First-principles data

compound, space group, case, method, remark, result, experimental value
Ni2TlS2, -, "(101) thin film, about 7 Å thick, with oxygen in place of the outermost sulfur", DFT (PBEsol), -, computed E_gap 0.00 eV, -
thenardite (Na2SO4), Fddd, "Cl substituting for O, 1 in 16", r2SCAN meta-GGA, -, substitution energy 3.03 eV, -
K2BiNbO6, "Fm-3m, No. 225", "substitutional W on the Bi site (WBi), 1/4 substitution", DFT (PBEsol), -, substitution energy -6.22 eV, -
Sn3SiGe4, "Fmm2, No. 42", -, SevenNet-l3i5 (machine-learned potential), -, mixing enthalpy with respect to Pmma SnGe and Pmma SiGe 25.61 meV atom⁻¹, -
SnCdSeTe, "R3m, No. 160", -, DFT (PBE), doubtful, N(E) within ~0.2 eV of EF 0.138 states/eV per atom, -
rock-salt ZrN(0 0 1) surface, "Fm-3m, No. 225", 11.5-Å-thick slab, DFT (PBE), -, N(E) within ~0.2 eV of EF 0.349 states/eV per atom, -
Al2O3, "R-3, No. 148", "substitutional N on the O site (NO), 1/24 substitution", r2SCAN meta-GGA, -, unit cell dimension a 4.815 angstrom; length of lattice vector c 13.40 angstrom; average distance from the dopant site to its 4 nearest neighbors 1.976 angstrom; relative change in volume per atom 0.676 %, -
InAlGa2Sb4, "Pmm2, No. 25", -, MACE-MPA-0 (machine-learned potential), -, isotropic shear modulus μ (Hill approximation) 23.04 GPa; polycrystalline Young's modulus (Hill) 59.40 GPa; highest zone-center phonon frequency of the computed cell 287.8 cm-1; mixing enthalpy with respect to Pmm2 InGa3Sb4 and Pmm2 InAl3Sb4 -1.137 meV atom⁻¹; ν (Hill average) 0.289; Vickers hardness HV from an empirical formula 3.479 GPa, -
ThAl2, P6/mmm, -, r2SCAN meta-GGA, -, unit cell dimension a 4.403 angstrom; length of lattice vector c 4.190 angstrom; mass per unit volume 6.751 g cm⁻³; average nearest-neighbor distance ⟨dNN⟩ 2.793 angstrom; separation of the closest pair of atoms 2.542 angstrom, "a = 4.393, c = 4.164 Å (AlB2 type, X-ray powder diffraction), density = 6.84 g/cm³ (AlB2 type, powder, experimental density)"
MgZn2O3, "P-3m1, No. 164", "substitutional Sb on the Mg site (SbMg), +3% biaxial strain in the (0001) plane (cubic {111}), 1 in 4 substituted", DFT (PBEsol), -, unit cell dimension a 3.102 angstrom; length of lattice vector c 7.459 angstrom; average distance from the dopant site to its 6 nearest neighbors 2.273 angstrom; relative change in volume per atom 3.971 %, -
BaCaHfZrO6, "I-4, No. 82", -, DFT-LDA, -, electron effective mass m* 0.86 m_0, -
La4Zr2SiO12, "R-3, No. 148", -, r2SCAN meta-GGA, -, computed E_gap 4.66 eV, -
MgB2TiO6, R-3, "neutral B vacancy, 40-atom cell, from the pure elements", DFT (PBEsol), -, energy of formation 10.43 eV, -
VW2NbS8, Pmm2, "neutral S vacancy (site 4 of 4), 24-atom cell", DFT (PBE), -, N(E) within ~0.4 eV of EF 0.232 states/eV per atom; maximum spin magnetic moment on a single atom 0.000 μB, -
Mo2Se2STe, -, isolated sheet, LAK, doubtful: it includes the strain energy of another functional's geometry, formation energy from the elements -0.59 eV per atom, -
Sc3AlInN5, "Cm, No. 8", -, DFT (PBE), -, formation energy from the elements -1.25 eV per atom, -
CdPbSSe, R3m, "(11-20) surface, 4.1 Å film", vdW-DF-C09, -, ionization energy 5.16 eV, -
HfZr2CN2(0 1 0) surface, "Immm, No. 71", 4.6-Å-thick slab, DFT (PBE), -, surface energy σ 1.60 J m-2, -
WTiC2, "P-6m2, No. 187", "neutral Ti vacancy (VTi), 32-atom simulation cell, with respect to the elemental phases", r2SCAN meta-GGA, doubtful, energy of formation 5.31 eV, -
O3-type NaCoO2, -, "neutral Co vacancy (VCo), cell size N_atoms = 28", DFT (PBEsol), -, computed largest spacing between adjacent energy levels near the Fermi level 0.427 eV, -
HfTaTe4, "P2/m, No. 10", -, PBE+D3(BJ), -, volume 26.6 Å3/atom, -
Sn2SeS3, "P-3m1, No. 164", "isolated sheet, N = 3 layers", HSEsol, -, electron affinity 5.14 eV, -
Hf5TiN6, P-3m1, "Ta substituting for Hf (site 2 of 3), 1 in 20", DFT (PBEsol), doubtful: it includes the strain energy of another functional's geometry, substitution energy 1.66 eV, -
TiAl(11-20) surface, "P-6m2, No. 187", 5.8-Å-thick slab, DFT-LDA, -, work function Φ 3.68 eV, -
InAl2SbAs2, Imm2, "(100) surface, 8.4 Å film", r2SCAN meta-GGA, -, ionization energy 5.16 eV, -
CsCdF3, R-3m, "Sr substituting for Cs, under +3% of biaxial strain in the (111) plane (on the ordered crystal's own axes), 1 in 8", AM05, doubtful, net magnetic moment of the simulation cell (spin only) 0.002 μB; maximum spin magnetic moment on a single atom 0.000 μB, -
Ru, Fm-3m, -, BLYP, -, computed E_gap 0.00 eV, "Ru (hexagonal, P63/mmc): band gap = 0 eV (a metal, no gap)"
Zn3SSeTe, P3m1, -, PBE0, -, computed largest spacing between adjacent energy levels near the Fermi level 1.973 eV; computed E_LUMO − E_HOMO 1.973 eV, -
zinc-blende SiGe, -, "substitutional Mn on the Si site (MnSi), 1/27 substitution", DFT (PBE), doubtful, substitution energy 1.45 eV, -
Co2Ni3Cu, "Cm, No. 8", -, DFT (PBEsol), doubtful: it includes the strain energy of another functional's geometry, mixing enthalpy with respect to Cm Co5Cu and Cm Ni5Cu -19.03 meV atom⁻¹, -
BiSb3Se2Te4, -, "neutral Se vacancy (next to 1 Bi and 5 Sb) in a sheet, 20-atom cell", HSE06@PBE, -, ionization energy 4.50 eV, -
α-cristobalite SiO2(1 0 0) surface, "P4_12_12, No. 92", 7.5-Å-thick slab, DFT (PBEsol), -, average nearest-neighbor distance ⟨dNN⟩ 1.622 angstrom; vertical distance between the film's topmost and bottommost nuclei 4.572 angstrom; separation of the closest pair of atoms 1.616 angstrom, -